First-principles data

Task: estimate the r²SCAN result for Lu2MoO6 (I-42m).
Answer: largest thickness-shear coupling k² 2.1 %, maximum e31,f 0.42 C/m2 and largest energy harvesting figure of merit e31,f²/ε 1.6 GPa

Q: What does r2SCAN+rVV10 and r2SCAN give for Ag2BaSe4Sn (I222)?
A: The largest thickness-shear coupling k² is 0.9 %, the maximum e31,f is 0.17 C/m2 and the largest energy harvesting figure of merit e31,f²/ε is 0.3 GPa.

Q: What does r2SCAN+rVV10 and r2SCAN give for HgMgSe2 (R3m)?
A: The largest thickness-shear coupling k² is 4.2 %, the maximum e31,f is 0.42 C/m2 and the largest energy harvesting figure of merit e31,f²/ε is 1.5 GPa.

Task: estimate the r²SCAN result for chalcopyrite zinc silicon nitride.
Answer: largest thickness-shear coupling k² 1.3 %, maximum e31,f 0.44 C/m2 and largest energy harvesting figure of merit e31,f²/ε 2.4 GPa

Q: What does r²SCAN give for GaInO6Zn3 (R3m)?
A: The largest thickness-shear coupling k² is 0.7 %, the maximum e31,f is 0.25 C/m2 and the largest energy harvesting figure of merit e31,f²/ε is 0.7 GPa.

Q: What does r2SCAN+rVV10 and r2SCAN give for AgIn5S8 (P-42m)?
A: The largest thickness-shear coupling k² is 5.3 %, the maximum e31,f is 0.34 C/m2 and the largest energy harvesting figure of merit e31,f²/ε is 1.5 GPa.

Q: What does r2SCAN+rVV10 and HSE06 give for Ga4MgMnSe8 (P-4)?
A: The largest thickness-shear coupling k² is 0.7 %, the maximum e31,f is 0.16 C/m2 and the largest energy harvesting figure of merit e31,f²/ε is 0.33 GPa.

Q: What does r²SCAN give for GeN3P (P21)?
A: The largest thickness-shear coupling k² is 4.1 %, the maximum e31,f is 0.57 C/m2 and the largest energy harvesting figure of merit e31,f²/ε is 4.2 GPa.

Task: estimate the r²SCAN result for MoNb2O8 (P1).
Answer: largest thickness-shear coupling k² 7.5 %, maximum e31,f 0.69 C/m2 and largest energy harvesting figure of merit e31,f²/ε 4.2 GPa

Task: estimate the r²SCAN result for cubic yttrium oxide fluoride (F-43m).
Answer: largest thickness-shear coupling k² 9.4 %, maximum e31,f 1.17 C/m2 and largest energy harvesting figure of merit e31,f²/ε 11.1 GPa

Q: What does r²SCAN give for TaRuAs (F-43m)?
A: The largest thickness-shear coupling k² is 0.7 %, the maximum e31,f is 0.46 C/m2 and the largest energy harvesting figure of merit e31,f²/ε is 0.82 GPa.

Task: estimate the r2SCAN+rVV10 and r2SCAN result for As4K7Ta (Pmn21).
Answer: largest thickness-shear coupling k² 3.8 %, maximum e31,f 0.26 C/m2 and largest energy harvesting figure of merit e31,f²/ε 0.7 GPa

Q: What does r²SCAN give for CaO6SnY2 (R3)?
A: The largest thickness-shear coupling k² is 0.7 %, the maximum e31,f is 0.27 C/m2 and the largest energy harvesting figure of merit e31,f²/ε is 0.67 GPa.

Q: What does r2SCAN+rVV10 and r2SCAN give for calcium methanoate (C2H2CaO4) (P43212)?
A: The largest thickness-shear coupling k² is 0.1 %, the maximum e31,f is 0.04 C/m2 and the largest energy harvesting figure of merit e31,f²/ε is 0.03 GPa.

Task: estimate the r2SCAN+rVV10 and r2SCAN result for Ba2InSe5Sm (Cmc21).
Answer: largest thickness-shear coupling k² 1.0 %, maximum e31,f 0.27 C/m2 and largest energy harvesting figure of merit e31,f²/ε 0.63 GPa

Q: What does r²SCAN give for BiCa2O6V (Cmc21)?
A: The largest thickness-shear coupling k² is 0.9 %, the maximum e31,f is 0.49 C/m2 and the largest energy harvesting figure of merit e31,f²/ε is 1.8 GPa.

Task: estimate the r²SCAN result for AlIn2N3 (Cmc21).
Answer: largest thickness-shear coupling k² 7.0 %, maximum e31,f 1.08 C/m2 and largest energy harvesting figure of merit e31,f²/ε 10.2 GPa

Q: What does r²SCAN give for Al5C3N (P63mc)?
A: The largest thickness-shear coupling k² is 0.2 %, the maximum e31,f is 0.15 C/m2 and the largest energy harvesting figure of merit e31,f²/ε is 0.2 GPa.

Task: estimate the r2SCAN+U and HSE06 result for BaF8Fe2 (C2).
Answer: largest thickness-shear coupling k² 8.1 %, maximum e31,f 0.54 C/m2 and largest energy harvesting figure of merit e31,f²/ε 3.9 GPa

Q: What does PBEsol+U give for MgNiO7P2 (C2)?
A: The largest thickness-shear coupling k² is 3.4 %, the maximum e31,f is 0.68 C/m2 and the largest energy harvesting figure of merit e31,f²/ε is 4.3 GPa.

Task: estimate the r²SCAN result for Mg2Zn3SeS4 (I-4m2).
Answer: largest thickness-shear coupling k² 2.6 %, maximum e31,f 0.26 C/m2 and largest energy harvesting figure of merit e31,f²/ε 1.0 GPa

Task: estimate the r²SCAN result for SbO2F (Cc).
Answer: largest thickness-shear coupling k² 3.7 %, maximum e31,f 0.75 C/m2 and largest energy harvesting figure of merit e31,f²/ε 4.6 GPa

Q: What does r2SCAN+rVV10 and r2SCAN give for Cu3STaTe3 (R3m)?
A: The largest thickness-shear coupling k² is 0.7 %, the maximum e31,f is 0.15 C/m2 and the largest energy harvesting figure of merit e31,f²/ε is 0.3 GPa.

Q: What does r²SCAN give for Ir5Sb5Ta4 (I-4)?
A: The largest thickness-shear coupling k² is 0.8 %, the maximum e31,f is 0.40 C/m2 and the largest energy harvesting figure of merit e31,f²/ε is 0.82 GPa.

Task: estimate the r2SCAN+rVV10 and r2SCAN result for AgMg2GaTe4 (I-42m).
Answer: largest thickness-shear coupling k² 0.7 %, maximum e31,f 0.11 C/m2 and largest energy harvesting figure of merit e31,f²/ε 0.2 GPa

Q: What does r2SCAN+rVV10 and r2SCAN give for Ag2IF·H2O (P21)?
A: The largest thickness-shear coupling k² is 0.7 %, the maximum e31,f is 0.08 C/m2 and the largest energy harvesting figure of merit e31,f²/ε is 0.1 GPa.

Q: What does r²SCAN give for BaPtTeO6 (P312)?
A: The largest thickness-shear coupling k² is 2.1 %, the maximum e31,f is 0.44 C/m2 and the largest energy harvesting figure of merit e31,f²/ε is 2.1 GPa.

Task: estimate the r2SCAN+rVV10 and r2SCAN result for niobium oxydibromide (NbOBr2) (C2).
Answer: largest thickness-shear coupling k² 38.0 %, maximum e31,f 0.90 C/m2 and largest energy harvesting figure of merit e31,f²/ε 8.9 GPa

Task: estimate the r²SCAN result for HgZnS2 (I-42d).
Answer: largest thickness-shear coupling k² 3.8 %, maximum e31,f 0.46 C/m2 and largest energy harvesting figure of merit e31,f²/ε 1.6 GPa

Q: What does r²SCAN give for P4RuSi4 (P1)?
A: The largest thickness-shear coupling k² is 0.2 %, the maximum e31,f is 0.22 C/m2 and the largest energy harvesting figure of merit e31,f²/ε is 0.3 GPa.

Q: What does r²SCAN give for CaOSeZn (P63mc)?
A: The largest thickness-shear coupling k² is 8.4 %, the maximum e31,f is 0.76 C/m2 and the largest energy harvesting figure of merit e31,f²/ε is 5.7 GPa.

Q: What does r²SCAN give for TiMnCoGe (F-43m)?
A: The largest thickness-shear coupling k² is 0.7 %, the maximum e31,f is 0.74 C/m2 and the largest energy harvesting figure of merit e31,f²/ε is 1.1 GPa.